| Formula | Symmetry | System | Theory | Remark | Result |
|---|---|---|---|---|---|
| shorted MFM stack of IrAl(110)/o-ZrO2(001) (Pca21)/IrAl(110) | - | 8 cation planes thick, CsCl-type IrAl strained to fit the film, abrupt single-domain model, polarization counted from cubic fluorite, polarized from bottom to top, with one O moved from the film's outermost layer into the electrode at the top interface, one per 80 Å², neutral cell, planes counted from the interface that the polarization points away from | r2SCAN+rVV10 | not checked against measurements | defect-induced band-edge shift in cation plane 7 (referenced to EF) -0.26 eV; defect-induced band-edge shift in cation plane 8 (referenced to EF) -0.11 eV |
| amorphous InGaZn4O7 with an amorphous Al2O3 overlayer | - | O atom (bonded to 2 Ga at 1.89 to 1.99 Å, 1 Al at 1.93 Å and 1 Zn at 2.16 Å; 3.0 Å from the defect's centre; 0.9 Å into the amorphous InGaZn4O7 from the interface) at an O vacancy with added F (charge +1; 0.3 Å into the amorphous Al2O3 from the interface) in a stack | HSE | one small model of the interface | IAO atomic charge of oxygen in the electronic ground state -0.85 e |
| substitutional F at the O site in a-InGaZnO with In:Ga:Zn = 2:1:1 | - | - | r²SCAN | a learned potential made the glass; not checked against measurements; a lower hop is often missed; one hop doesn't show how mobile it is | standard deviation over sites of the lowest single-hop barrier for F migration, charge +1 0.59 eV |
| second transition state in the aqueous cleavage of the B-O bond of B(OH)2-OSi(OH)3 (a cluster model of borosilicate glass) by OH⁻ | - | 1 further explicit water, etchant at 1 mol/L, associative path; at this point: B-O breaks | B3LYP-D4/C-PCM | - | length of the B–O bond to the leaving group 2.150 Å; magnitude of the imaginary frequency ν‡ 196 cm-1 |
| Zn migration along the hcp Ru (11-24)[1-100] symmetric tilt GB | - | - | RPBE | the same calculation in r2SCAN missed its lab check | segregation energy from the Ru lattice interior, most stable bulk site as reference (negative = stable segregation) -0.74 eV |
| amorphous indium zinc oxide with an atomic In:Zn ratio of 5:1 | - | In atom (bonded to 5 O; 3.64 Å from the defect) at an O vacancy (charge +2; the missing O was bonded to 3 In; nearest metals In at 1.9 Å, In at 2.1 Å, In at 3.0 Å, In at 3.6 Å and In at 3.7 Å) | HSE06 on r2SCAN geometries | such values missed their lab check, which had only other elements; a learned potential made the glass; includes a lasting rearrangement of the glass | QCC C_Q for In-115 342 MHz |
| SiH(CH3)3 adsorbed on Mo(110) precovered with 2.3 (Cp) per nm² | - | 1.75 nm² cell | r2SCAN+rVV10//rev-vdW-DF2 | the same calculation in rev-vdW-DF2 missed its lab check on clean surfaces; an adsorbed state may be short-lived | chemisorption or physisorption energy (negative if bound) -0.76 eV |
| β-Si3N4(0001) with 6.0 NH2 and 6.0 NH per nm² | - | loss peak (mostly the antisymmetric N-H stretch of weakly hydrogen-bonded NH2 bonded to Si) in the infrared difference spectrum (after less before, reacting groups only, field normal to the surface, 20 cm-1 line width) of the step N-H* + SiPh(OMe)3 → N-SiPh(OMe)2* + MeOH, 1.5 nm² cell | r2SCAN+rVV10 | not checked against measurements; the product may have lower forms | IR int. loss (normalized per cell, height-matched single line) 7.4 km/mol |
| HfO2 (polar orthorhombic, No. 29) doped with Y and Nb on 6.25% and 6.25% of the cation sites respectively | - | (001) film at -2% biaxial strain, one quasi-random Hf28Y2Nb2O64 cell, uniform polarization reversal with oxygen crossing the cation planes, through Pbcm | r²SCAN | the same calculation in r2SCAN+rVV10 missed its lab check; real films switch at far lower fields | theoretical intrinsic coercivity from the steepest slope of the polarization-reversal path, forward 20.8 MV/cm; backward-switching intrinsic Ec, from the steepest gradient of the energy–polarization path 21.3 MV/cm |
| a-InGaZnO (In:Ga:Zn = 10:1:1) | - | Zn atom (bonded to 4 O at 1.86 to 2.18 Å), defect-free, quenched sample 7 | r²SCAN | such values missed their lab check; a learned potential made the glass | C_Q (e²qQ/h) of ⁶⁷Zn 49.3 MHz; quadrupolar asymmetry 0.79 |
| monoclinic zirconium dioxide | P21/c, No. 14 | gallium at the zirconium position adjacent to nitrogen at the oxygen position (Ga_Zr–N_O), charge +3, spin 1/2, on the O site with 3 Zr at a mean 2.09 Å, about C1 symmetry, nucleus: O with 1 N at 1.35 Å and 2 Zr at 2.19 to 2.31 Å, 1.35 Å from the atom with the most spin | r2SCAN on HSE06 geometries | - | eQV_zz/h at the ¹⁷O nucleus -12.6 MHz; ∫(ρ↑ − ρ↓) dV over the atom's Voronoi cell 0.122 electrons |
| the reaction Co(tmeda)Cl2* → Co(tmeda)Cl* + Cl* on Si-terminated CoSi2(111) precovered with 5.4 CH3 per nm² | - | 1.49 nm² cell, tmeda: tetramethylethylenediamine | optB88-vdW//rev-vdW-DF2 | the same calculation in rev-vdW-DF2 missed its lab check on clean surfaces' barriers; the surface itself rearranges; the barrier may be too low, as DFT didn't follow the whole path; the clean surface was searched harder than the layer | difference in gas-referenced transition-state energy between the covered and clean surfaces (covered − clean) 0.04 eV |
| the reaction HfH(NH)F* → Hf(NH)F* + H* on Hf/N-terminated HfN(100) | - | - | r2SCAN+rVV10//rev-vdW-DF2 | this method puts whole depositions too far uphill | reaction energy with each species adsorbed separately 0.27 eV |
| wurtzite gallium nitride | - | calcium at the gallium position adjacent to a missing nitrogen atom (Ca_Ga–V_N), charge +1, spin 1/2, about Cs symmetry, nucleus: Ga with 4 N at 1.92 to 1.99 Å, 5.31 Å from the atom with the most spin, mean of 2 alike | r2SCAN on HSE06 geometries | - | e²qQ/h for ⁶⁹Ga 17.4 MHz; ∫(ρ↑ − ρ↓) dV over the atom's Voronoi cell 0.004 electrons |
| solid Os(C5Me5)H5 | - | molecular crystal, space group P21212, 4 formula units per primitive cell | r2SCAN-D4//rev-vdW-DF2 | the same calculation in rev-vdW-DF2 missed its lab check on differences between like compounds | vibrationless sublimation energy Δ_subE at 0 K 84.2 kJ mol⁻¹; molar enthalpy of sublimation at T = 298 K 78.5 kJ mol⁻¹; change in D4 dispersion energy on sublimation (static, gas minus crystal) 51.3 kJ mol⁻¹ |
| Ga3AlP4 | P-43m | Ir on Al's site, an ordered alloy | r²SCAN | the spin is unsure; a lower state may be missing | no. of unpaired e⁻ (charge +1) 1; local magnetic moment on the Ir atom in charge state +1, within its PAW sphere 0.34 μB |
| hydroxylated anatase TiO2(001), with 4.7 terminal OH per nm² | - | recoil ejection of H from the surface, kick along the outward normal to the H atom, which has 1 H-O bond to the surface and is outermost, 1.28 nm² cell at 0 K | HSE06 on r2SCAN geometries | not checked against measurements | ΔE for removal of neutral H to infinity (all atoms frozen) 5.37 eV |
| amorphous In-Ga-Zn oxide (In:Ga:Zn = 1:3:6) | - | Zn atom (bonded to 4 O at 1.90 to 2.07 Å), defect-free, quenched sample 8 | HSE06 on r2SCAN geometries | such values missed their lab check; a learned potential made the glass | C_Q (e²qQ/h) of ⁶⁷Zn -27.0 MHz |
| reaction MoOCl4 + CH3C(O)OH → MoO(CH3C(O)O)Cl3 + HCl in the gas phase | - | - | transition-state theory with Eckart tunneling on r2SCAN-D4//ωB97X-D3(BJ) | the same calculation in ωB97M-V missed its lab check on rates; overstated, as the saddle lies below the reactants | common logarithm of the high-pressure limiting rate coefficient in cm³ molecule⁻¹ s⁻¹ at 100 °C -13.0; common logarithm of the high-pressure limiting rate coefficient in cm³ molecule⁻¹ s⁻¹ at 200 °C -13.3; common logarithm of the high-pressure limiting rate coefficient in cm³ molecule⁻¹ s⁻¹ at 300 °C -13.5; common logarithm of the high-pressure limiting rate coefficient in cm³ molecule⁻¹ s⁻¹ at 400 °C -13.6 |
| NH precursor or reactant on an unpassivated monoclinic HfO2(-111) surface | - | coverage 0.76 per nm², intact | RPBE-D3//r2SCAN+rVV10 | not checked against measurements | E_slab+ads − E_slab − E_ads,free -2.17 eV |
| the aqueous cleavage of the Sc-O bond of Sc(OH)2(H2O)-OSc(OH)2(H2O) (a cluster model of Sc2O3) by acid hydrolysis with H3O⁺ | - | 3 further explicit waters, etchant at 1 mol/L, hydrolysis | ωB97M-V/SMD//B3LYP-D4 | this method missed its lab check; the metal has fewer neighbors than in many solids, so may react far more easily than its film; the metal may hold too few waters; ωB97M-V's barriers on metals are below measured ones; forms with a further bridge, which can be much lower, were left out | activation free energy at 25 °C (largest rise from the reactants or any earlier minimum) 49.9 kJ mol⁻¹; log10(k_Eyring/s⁻¹) per bond at 25 °C with 1 mol/L etchant 4.1 |
| unpassivated clean GaP(110) surface | - | reaction Zn (adatom) + Ga (top layer) → Zn (top layer) + Ga (adatom) (an adatom's exchange into the top layer), 1.25 nm² cell | HSE06-D3(BJ)//r2SCAN+rVV10 | not checked against measurements | energy of reaction -0.05 eV |
| a-InGaZnO (In:Ga:Zn = 1:4:1) | - | O atom (bonded to 1 In and 2 Ga; 2.76 Å from the defect) at an O vacancy (charge 0; the missing O was bonded to 1 In and 2 Ga; nearest metals Ga at 1.3 Å, In at 1.9 Å, Ga at 2.0 Å, Zn at 3.3 Å and Ga at 3.4 Å) | LAK on r2SCAN geometries | such values missed their lab check; a learned potential made the glass | ¹⁷O C_Q 4.78 MHz |
| corundum (aluminum oxide) | - | magnesium at the aluminum position adjacent to magnesium at the aluminum position (Mg_Al–Mg_Al), charge +1, spin 3/2, about C1 symmetry, nucleus: O with 4 Al at 1.87 to 2.14 Å, 2.46 Å from the atom with the most spin | DD-PBE0 on HSE06 geometries | the ground state is unsure | ¹⁷O A_iso -9.65 MHz; anisotropic ¹⁷O hyperfine coupling constant b (A∥ = a + 2b) -9.47 MHz; eQV_zz/h at the ¹⁷O nucleus -1.45 MHz; ∫(ρ↑ − ρ↓) dV over the atom's Voronoi cell 0.193 electrons |